(110)-oriented cubic HgTe surface in F-43m, #216, thickness t = 6.9 Å by PBE => conduction band minimum below the vacuum level 4.0 eV [lab value: HgTe (F-43m): electron affinity 5.5 eV]
monoclinic SSeTe2Zn4 in Cm, #8 by PBE => a 13.78 Å, b-axis length 4.168 Å, unit-cell parameter c 7.202 Å
β-CSi by HSE06@PBE => calculated Eg^dir 5.747 eV [lab value: smallest direct gap 6.0 eV (cubic, 300 K)]
trigonal Cu2GaInO4 in P-3m1, #164, platinum dopant on a copper site, 1 in every 8 substituted by HSE06 (remark: doubtful) => calculated largest gap near EF 0.566 eV
tetragonal Fe2MnNi9 in P4/mmm, #123, gold dopant on a nickel site (site 2 of 4), 11.1% Au-doped by revTPSS => density of states within about 0.4 eV of the Fermi energy 0.663 states/eV per atom, spin polarisation in the vicinity of the Fermi level -48.60 %, total spin moment ms of the cell 14.63 Bohr magnetons, maximum local spin moment 3.639 Bohr magnetons
rhombohedral Ge3N8Sn3 in R-3m, #166 by PBE+D3(BJ) (remark: doubtful) => harmonic average of the effective mass of holes over crystal directions 1.134 m_e
BaSrTiHfO6 in I-4 by RPBE (remark: doubtful) => CBM effective mass 0.74 m_e
(10-10)-oriented hexagonal LiPt2Sn surface in P63/mmc, #194, thickness t = 7.8 Å by PBE => surface formation energy 1.1 J m⁻²
BP, free-standing 2D crystal by PBE+D4 => conduction band minimum below the vacuum level 4.4 eV
orthorhombic MgO2Zn in Amm2, #38, neutral missing oxygen atom (site 1 of 6), 24 atoms per supercell, pure elements as reference by PBE => formation enthalpy 4.8 eV
monoclinic Ga3Ge4Te4Tl in Cm, #8, free-standing 2D crystal, N = 2 layers by PBE0+D3(BJ) (remark: doubtful: the step to a band edge, which was taken from another method's bands, may not hold here) => VBM depth below vacuum 5.0 eV
trigonal NbPt2Se6 in P-3m1, #164, bismuth dopant on a platinum site, 25% Bi-doped by rev-vdW-DF2 (remark: doubtful) => unit-cell parameter c 17.00 Å